DFT-r2SCAN predicts that Ru at the fcc Rh Σ9 (114)[11̄0] symmetric tilt GB (substituting for Rh on the boundary plane, one solute atom per 1.23 nm²) (remark: this method missed its lab check) has a segregation energy relative to a substitutional site in bulk Rh (negative = favorable segregation) of -0.02 eV.